First-principles data

CaFePN (P4/nmm, no. 129) by r2SCAN-L → cell volume per atom 13.4 A^3/atom
Sr3SSe2 (P-3m1, no. 164) by HSE06 → cell volume per atom 29.7 A^3/atom
Ca2AuO2Cl (R-3m, no. 166) by SevenNet-0 (machine-learned potential) → cell volume per atom 19.6 A^3/atom
CaPtSi (P2_1/c, no. 14) by PBEsol → cell volume per atom 19.2 A^3/atom
YSc2Pd3 (P4/mmm, no. 123) by PET-OMAD-S (machine-learned potential) → cell volume per atom 18.5 A^3/atom
NaZnHgGaO4 (I-4, no. 82) by PBEsol → cell volume per atom 13.6 A^3/atom
ZnSiAsP (I212121) by r²SCAN → cell volume per atom 20.1 A^3/atom
Ca2Au3Ag (Fmmm, no. 69) by PBEsol → cell volume per atom 22.0 A^3/atom
Sn2O3 (R-3, no. 148) by rVV10 → cell volume per atom 17.3 A^3/atom
Li3AgLu4Te8 (P-3m1, no. 164) by PBEsol → cell volume per atom 26.4 A^3/atom
MgCdZn2TeSe3 (Pm, no. 6) by PET-OMat-S+D3(BJ) (machine-learned potential) → cell volume per atom 26.4 A^3/atom
Li2MnTeO6 (C2) by r²SCAN → cell volume per atom 10.7 A^3/atom
ordered InAs0.4Sb0.6 (Cm, no. 8) by r²SCAN → cell volume per atom 32.4 A^3/atom
NbAsSe5 (P2_1/m, no. 11) by r2SCAN+D3(BJ) → cell volume per atom 22.8 A^3/atom
Mg3Te2Se (Immm, no. 71) by vdW-DF-cx → cell volume per atom 24.7 A^3/atom
Cd6SnO8 (Fm-3m, no. 225) by HSE06 → cell volume per atom 13.8 A^3/atom